Calculated properties

the InSn (112̄0) surface [P6̄m2] (14.6 Å slab) was studied in PET-MAD-S 1.6 (machine-learned potential) (remark: doubtful: the cells may differ in a second way, such as a distortion that only some of them made, so their differences needn't come from the stated change), where its surface formation energy equals 0.34 J/m^2.

the V₈Ru (101) surface [I4/mmm] (11.2 Å slab) was studied in BLYP (remark: doubtful: it includes the strain energy of another functional's geometry), where its surface formation energy equals 2.26 J/m^2.